Calculated properties

## low-density a-InGaZnO4 (ρ = 5.24 g/cm³), In atom (bonded to 5 O; 3.35 Å from the defect) at interstitial H (charge -1; as H on metal; nearest metals Zn at 1.6 Å, Zn at 1.7 Å, In at 3.3 Å, Zn at 3.4 Å and Zn at 3.4 Å)
DFT (r2SCAN) results
remark: not checked against measurements; a learned potential made the glass; usually not the lowest form at this charge; without the cell's charged background, about 0.2 eV higher per unit of positive charge; with the core hole its sign may differ
initial-state In 1s binding-energy shift (relative to its element's mean in the defect-free film): 0.31 eV
initial-state In 1s binding-energy shift (relative to the same atom without the defect): 0.04 eV